DFT results

DFT (r2SCAN) gives a substitutional As impurity at the Ni site (site 2 of 3) in rhombohedral Ba₆Ni₅O₁₅ [#155] (1 in 5) (remark: doubtful) a substitution energy of -1.76 eV. r2SCAN+SOC predicts that a neutral Mo-site vacancy in orthorhombic Mo₂Nb₂Si₁₀Ta [#69] (45-atom cell, from the pure elements) has a defect formation energy of 5.04 eV. AM05 gives the (100) surface of tetragonal PbS₅Sn₄ [#79] (18.3 Å film) (remark: doubtful: it includes the strain energy of another functional's geometry) a surface energy of 0.29 J/m². r2SCAN+rVV10 gives Ni substituting for Ir in La2IrPd [Fm-3m] (1 in 8) a density of states within about 0.4 eV of the Fermi level of 0.582 states/eV per atom. PBE0+SOC gives rhombohedral BeCs₄P₂ [#166] a bulk modulus of 15 GPa. DFT (PBEsol) gives the (010) surface of monoclinic F₈Ga₂Ti [#12] (6.9 Å film) an ionization potential of 7.67 eV. DFT (PBEsol) gives the (11-20) surface of InSnBr3 [R3c] (4.0 Å film) an electron affinity of 2.88 eV. DFT (r2SCAN) predicts that the (010) surface of MgZr3Pt2PdIn2 [Amm2] (19.6 Å film) has a surface energy of 1.76 J/m². MS-PBEl gives tetragonal Mg₂PdZn₅ [#139] a density of states within about 0.4 eV of the Fermi level of 0.310 states/eV per atom. DFT (PBEsol) gives RbHg2ScTe4 [I222] a computed band gap of 1.15 eV. LDA+U gives trirutile O₆V₂W a net moment of 0.45 μB per atom. r2SCAN+rVV10 gives rhombohedral Mn₆Nb₇ [#166] a density of states within about 0.4 eV of the Fermi level of 0.820 states/eV per atom, a spin polarisation near the Fermi level of 4.03 % and a largest spin moment on one atom of 2.507 μB. hybrid DFT (HSE06) gives a neutral Al-site vacancy (4-fold site) in orthorhombic Al₃GaLa₂Pd₄ [#21] (30-atom cell, from the pure elements) (remark: doubtful: it includes the strain energy of another functional's geometry) a defect formation energy of 1.86 eV. SCAN predicts that Cs4Au4I3Br9 [Amm2] (remark: doubtful: it includes the strain energy of another functional's geometry) has an energy of mixing from CsAuBr3 and CsAuI3 in the I4/mmm structure of -4.493 meV/atom. DFT (PBEsol) gives the (11-20) surface of LaNiO6I [P312] (7.8 Å film) a largest spin moment on one atom of 0.698 μB. DFT (PBEsol) predicts that monoclinic AgInSe₃Zn [#8] has a lowest optical phonon at the zone centre (negative if imaginary) of 32.37 cm⁻¹.